Simulation summary

formula, space group, method, remark, formation energy [eV/atom]
CaPtIn₂, Cmcm, hybrid DFT (HSE06), -, -0.81
CaInAlGe₂, P3m1, WC, -, -0.33
Ti4NiCu, P4/mmm, DFT-LDA, doubtful: it includes the strain energy of another functional's geometry, -0.21
TaV3C4, Pm-3m, RPA@r2SCAN, doubtful: it includes the strain energy of another functional's geometry, -0.50
ScCuCoGa, F4̄3m, SevenNet-0 (machine-learned potential), -, -0.40
Fe₃GaZn₂, P6/mmm, hybrid DFT (HSE06), not the ground state, 0.14
Ru₄CuAl₅, P4/mmm, hybrid DFT (HSE06), doubtful: it includes the strain energy of another functional's geometry, -0.77
Nb2GaC, R-3m, PET-MAD-S 1.6 (machine-learned potential), -, -0.59
TiHfAu, P4/nmm, SevenNet-0 (machine-learned potential), doubtful: it relaxed to a cell whose proportions differ from the given one's by over 8%, -0.31
TlGa₂Al₃As₆, P3m1, r2SCAN+SOC, -, -0.42
Mg2Y3In, P-3m1, MS-PBEl, -, -0.32
Ba2ScTaO6, C2/m, DFT (r2SCAN), -, -3.54
Ba₄TeSe₃, R3̄m, r2SCAN+D4, -, -2.31
SnGeSb₂Se₅, R3m, LDA+SOC, doubtful: it includes the strain energy of another functional's geometry, -0.22
RbMg4Bi3, P4/mmm, r2SCAN+D4, doubtful: it includes the strain energy of another functional's geometry, -0.47
ScLaCuGa, F4̄3m, DFT (PBEsol), -, -0.32
YNi₂SiP, I4mm, hybrid DFT (HSE06), -, -1.06
Sr₂AgCuS₄, C2/m, optB86b-vdW, doubtful: it includes the strain energy of another functional's geometry, -1.16
NaMg₂InSe₃S, Cm, PBEsol+SOC, doubtful: it includes the strain energy of another functional's geometry, -1.01
In₄AlSb₅, Imm2, mBEEF, -, -0.21
Ag₁₀SiGe, Imm2, AM05, doubtful: it includes the strain energy of another functional's geometry, 0.05
CdZnO₂, P6₃/mmc, MACE-MPA-0 (machine-learned potential), -, -1.13
Pt₂P₃N, P2₁, hybrid DFT (HSE06), -, -0.44
In₃GaAs₃P, R3m, SG4, -, -0.14